{"compound": "melt-quenched amorphous Al0.38Si0.28Sr0.2Hf0.14O1.131N0.319", "method": "r2SCAN+rVV10", "remark": "a learned potential made the glass", "ε∞": 3.20, "ε_static": 10.4}
{"compound": "melt-quenched amorphous 62.1SiO2–22.1Al2O3–15.9P2O5 (mol%)", "method": "r2SCAN+rVV10", "remark": "a learned potential made the glass", "ε∞": 2.23, "ε_static": 4.36}
{"compound": "melt-quenched amorphous 21.2Ta2O5–8.5TiO2–70.3TeO2 (mol%)", "method": "r2SCAN+rVV10", "remark": "a learned potential made the glass", "ε∞": 4.51, "ε_static": 22.3}
{"compound": "melt-quenched amorphous Si42S58", "method": "r2SCAN+rVV10", "remark": "a learned potential made the glass", "ε∞": 4.19, "ε_static": 5.63}
{"compound": "melt-quenched amorphous Al0.55Si0.45O0.827N0.599", "method": "r2SCAN+rVV10", "remark": "a learned potential made the glass", "ε∞": 3.23, "ε_static": 8.11}
{"compound": "melt-quenched amorphous 58.3HfO2–27.4SiO2–10.9Y2O3–3.4La2O3 (mol%)", "method": "r2SCAN+rVV10", "remark": "a learned potential made the glass", "ε∞": 3.78, "ε_static": 16.2}
{"compound": "amorphous Si66Zr19La15 oxynitride with 59% N", "method": "r2SCAN+rVV10", "remark": "a learned potential made the glass", "ε∞": 4.27, "ε_static": 14.5}
{"compound": "melt-quenched amorphous 62.1SiO2–24.2Bi2O3–13.7HfO2 (mol%)", "method": "r2SCAN+rVV10", "remark": "a learned potential made the glass", "ε∞": 3.57, "ε_static": 14.8}
{"compound": "melt-quenched amorphous Si46Te31S23", "method": "r2SCAN+rVV10", "remark": "a learned potential made the glass", "ε∞": 7.59, "ε_static": 9.84}
{"compound": "melt-quenched amorphous 73In2O3–27Ga2O3 (mol%)", "method": "r2SCAN+rVV10", "remark": "a learned potential made the glass", "ε∞": 4.28, "ε_static": 16.2}
{"compound": "melt-quenched amorphous Ge18Se82", "method": "r2SCAN+rVV10", "remark": "a learned potential made the glass", "ε∞": 6.72, "ε_static": 8.47}
{"compound": "melt-quenched amorphous Sb39Ag5Se56", "method": "r2SCAN+rVV10", "remark": "a learned potential made the glass", "ε∞": 11.3, "ε_static": 27.5}
{"compound": "amorphous Si73Ca16Al11 oxide", "method": "r2SCAN+rVV10", "remark": "a learned potential made the glass", "ε∞": 2.33, "ε_static": 5.58}
{"compound": "melt-quenched amorphous 61.4SiO2–20.5Li2O–18.1GeO2 (mol%)", "method": "r2SCAN+rVV10", "remark": "a learned potential made the glass", "ε∞": 2.46, "ε_static": 6.14}
{"compound": "melt-quenched amorphous 44.4La2O3–37TiO2–14.8ZrO2–3.7Ta2O5 (mol%)", "method": "r2SCAN+rVV10", "remark": "a learned potential made the glass", "ε∞": 4.38, "ε_static": 24.1}
{"compound": "glassy B21Si16.5O58.8N3.8", "method": "r2SCAN+rVV10", "remark": "a learned potential made the glass", "ε∞": 2.24, "ε_static": 3.78}
{"compound": "amorphous Hf59Ti41 oxide", "method": "r2SCAN+rVV10", "remark": "a learned potential made the glass", "ε∞": 4.86, "ε_static": 23.5}
{"compound": "melt-quenched amorphous 64.9HfO2–15.5Sc2O3–12.8Al2O3–6.8La2O3 (mol%)", "method": "r2SCAN+rVV10", "remark": "a learned potential made the glass", "ε∞": 4.04, "ε_static": 17.7}
{"compound": "melt-quenched amorphous 50.4Al2O3–40.6SiO2–9ZrO2 (mol%)", "method": "r2SCAN+rVV10", "remark": "a learned potential made the glass", "ε∞": 2.74, "ε_static": 7.54}
{"compound": "amorphous Ta82Zr18 oxide", "method": "r2SCAN+rVV10", "remark": "a learned potential made the glass", "ε∞": 4.42, "ε_static": 19.8}
{"compound": "melt-quenched amorphous Al0.5Si0.5O0.7N0.7", "method": "r2SCAN+rVV10", "remark": "a learned potential made the glass", "ε∞": 3.38, "ε_static": 8.67}
{"compound": "melt-quenched amorphous Si33S67", "method": "r2SCAN+rVV10", "remark": "a learned potential made the glass", "ε∞": 3.52, "ε_static": 4.82}
{"compound": "melt-quenched amorphous Ge24As7Se40Te29", "method": "r2SCAN+rVV10", "remark": "a learned potential made the glass", "ε∞": 9.30, "ε_static": 14.2}
{"compound": "melt-quenched amorphous Ge32Te50Se13S5", "method": "r2SCAN+rVV10", "remark": "a learned potential made the glass", "ε∞": 13.5, "ε_static": 26.7}